Computed values

A Ga atom occupying an Al lattice site paired with a Ga atom occupying an Al lattice site in α-alumina (No. 167) (charge +1, spin 1/2, about C1 symmetry, nucleus: O with 2 Al at 1.86 to 1.91 Å and 1 Ga at 2.15 Å, with the most spin) was studied in hybrid DFT (HSE06), where its Fermi contact hyperfine coupling a_iso of ¹⁷O equals -48.5 MHz, its anisotropic part b of the ¹⁷O hyperfine interaction (A∥ = a_iso + 2b) equals -102 MHz, its C_Q(¹⁷O) equals -11.3 MHz, its η equals 0.24, its spin density integrated over the atom's Voronoi cell equals 0.650 electrons and its s-orbital spin population in the atom's PAW sphere equals 0.011 electrons.

A Si atom occupying a Zr lattice site paired with a Ca atom occupying a Zr lattice site in monoclinic zirconia (charge -1, spin 1/2, about C1 symmetry, nucleus: O with 1 O at 2.13 Å and 3 Zr at 2.18 to 2.26 Å, with the most spin) was studied in DD-PBE0 on HSE06 geometries (remark: this charge is never the stable one), where its Fermi contact hyperfine coupling a_iso of ¹⁷O equals -66.7 MHz, its anisotropic part b of the ¹⁷O hyperfine interaction (A∥ = a_iso + 2b) equals -101 MHz, its C_Q(¹⁷O) equals -10.4 MHz and its spin density integrated over the atom's Voronoi cell equals 0.644 electrons.

An interstitial Cu atom paired with a Sr atom occupying a Hf lattice site in monoclinic hafnium oxide (charge 0, spin 1/2, about C1 symmetry, nucleus: O with 1 Cu at 1.91 Å, 2 Hf at 2.04 to 2.14 Å and 1 Sr at 2.36 Å, 1.91 Å from the atom with the most spin) was studied in PBEsol on HSE06 geometries, where its Fermi contact hyperfine coupling a_iso of ¹⁷O equals -33.7 MHz, its anisotropic part b of the ¹⁷O hyperfine interaction (A∥ = a_iso + 2b) equals -18.3 MHz, its C_Q(¹⁷O) equals -4.56 MHz and its spin density integrated over the atom's Voronoi cell equals 0.111 electrons.